{"formula": "Mn2CuAuIn8", "sg": "P422", "xc": "GGA-PBE", "remark": "not the ground state", "crystal density [g/cm3]": 8.355, "average distance from each atom to its closest neighbor [Å]": 2.813, "cell length a [Å]": 6.821, "c-axis lattice parameter [Å]": 5.507, "Cu–neighbour distance averaged over the 10 closest atoms [Å]": 2.825, "Au–neighbour distance averaged over the 10 closest atoms [Å]": 2.912}
{"formula": "Sc2InGaAl2N6", "sg": "Amm2", "xc": "GGA-PBE", "crystal density [g/cm3]": 5.364, "average distance from each atom to its closest neighbor [Å]": 2.070, "cell length a [Å]": 4.432, "b [Å]": 4.436, "c-axis lattice parameter [Å]": 12.99, "In–neighbour distance averaged over the 6 closest atoms [Å]": 2.236}
{"formula": "TaNbPN", "sg": "P1", "xc": "GGA-PBEsol", "crystal density [g/cm3]": 9.938, "average distance from each atom to its closest neighbor [Å]": 2.287, "cell length a [Å]": 4.427, "b [Å]": 4.469, "c-axis lattice parameter [Å]": 5.788, "P–neighbour distance averaged over the 6 closest atoms [Å]": 2.425}
{"formula": "Cs3CdPb2F9", "sg": "P-3m1", "xc": "r²SCAN", "crystal density [g/cm3]": 5.801, "average distance from each atom to its closest neighbor [Å]": 2.507, "cell length a [Å]": 6.662, "c-axis lattice parameter [Å]": 8.166, "Pb–neighbour distance averaged over the 6 closest atoms [Å]": 2.417, "Cd–neighbour distance averaged over the 6 closest atoms [Å]": 2.235}
{"formula": "WTeO6", "sg": "P21", "xc": "GGA-PBEsol", "crystal density [g/cm3]": 6.417, "average distance from each atom to its closest neighbor [Å]": 1.866, "cell length a [Å]": 3.845, "b [Å]": 7.402, "β (conventional cell) [deg]": 90.00, "Te–neighbour distance averaged over the 6 closest atoms [Å]": 1.927}
{"formula": "Sb4PO4Cl", "sg": "C2/m", "xc": "GGA-PBE", "crystal density [g/cm3]": 5.725, "average distance from each atom to its closest neighbor [Å]": 2.278, "cell length a [Å]": 12.21, "b [Å]": 3.755, "c-axis lattice parameter [Å]": 8.022, "β (conventional cell) [deg]": 103.2}
{"formula": "In4AlGaAs6", "sg": "Cm", "xc": "GGA-PBEsol", "crystal density [g/cm3]": 5.306, "average distance from each atom to its closest neighbor [Å]": 2.517, "cell length a [Å]": 7.282, "b [Å]": 12.60, "c-axis lattice parameter [Å]": 7.282, "β (conventional cell) [deg]": 109.6}
{"formula": "Sr3CaSi8", "sg": "C222", "xc": "r²SCAN", "crystal density [g/cm3]": 3.278, "average distance from each atom to its closest neighbor [Å]": 2.600, "cell length a [Å]": 6.233, "b [Å]": 13.74, "c-axis lattice parameter [Å]": 6.242, "Sr–neighbour distance averaged over the 12 closest atoms [Å]": 3.279}
{"formula": "Ti4PdPtNi2Si4", "sg": "Pm", "xc": "GGA-PBE", "crystal density [g/cm3]": 7.096, "average distance from each atom to its closest neighbor [Å]": 2.435, "cell length a [Å]": 6.274, "b [Å]": 3.724, "c-axis lattice parameter [Å]": 7.238, "β (conventional cell) [deg]": 90.09}
{"formula": "LiAgI2O6", "sg": "P3", "xc": "GGA-PBE", "crystal density [g/cm3]": 4.565, "average distance from each atom to its closest neighbor [Å]": 1.922, "cell length a [Å]": 5.736, "c-axis lattice parameter [Å]": 5.932, "Li–neighbour distance averaged over the 6 closest atoms [Å]": 2.249, "Ag–neighbour distance averaged over the 6 closest atoms [Å]": 2.449}
{"formula": "Al4SbAs3", "sg": "P-43m", "xc": "GGA-PBEsol", "crystal density [g/cm3]": 3.860, "average distance from each atom to its closest neighbor [Å]": 2.499, "cell length a [Å]": 5.804, "Sb–neighbour distance averaged over the 4 closest atoms [Å]": 2.606, "As–neighbour distance averaged over the 4 closest atoms [Å]": 2.484}
{"formula": "Zn3CdP8", "sg": "C222", "xc": "GGA-PBEsol", "crystal density [g/cm3]": 4.072, "average distance from each atom to its closest neighbor [Å]": 2.284, "cell length a [Å]": 10.22, "b [Å]": 10.53, "c-axis lattice parameter [Å]": 4.217, "Cd–neighbour distance averaged over the 4 closest atoms [Å]": 2.586}